We ran PBEsol on Mg5ZnO6 [P2/m] and found that its computed bandgap energy is 3.54 eV.
When ScSbNi2O6 [R3] (-1.5% biaxial strain in the (11-20) plane, other dimensions held) is calculated with HSE06 (remark: not the ground state), the computed bandgap energy is 4.33 eV.
We ran LDA on antifluorite dipotassium telluride (uniaxial strain ∥ [001]: +4.5%) and found that its computed bandgap energy is 2.07 eV.
Experiment gives In0.5Al0.5N (alloy, wurtzite, P63mc) an optical gap of 2.56 eV (film, sputtered on sapphire, degenerate n-type 10^20-10^21 cm-3, Burstein-Moss shifted). When ordered In0.5Al0.5N [Pmn21] (+1.6% [010] uniaxial strain, lateral dimensions fixed) is calculated with DD-r2SCANH, the computed bandgap energy is 2.40 eV.
We ran HSE06 on LaAg2InO4 [P-3m1] and found that its computed bandgap energy is 1.75 eV.
We ran HSE06 on Co4P4SeS3 [R3] and found that its computed bandgap energy is 1.94 eV.
When HfNb2 [Cmcm] is calculated with HISS, the computed bandgap energy is 0.00 eV.
When LaZn3Ge [I4mm] is calculated with PBEsol, the computed bandgap energy is 0.00 eV.